Computed values

According to r2SCAN meta-GGA, ordered Al0.875In0.125N (space group #156) has an alloy formation enthalpy from the P63mc parent compounds InN and AlN of 38.98 meV per atom.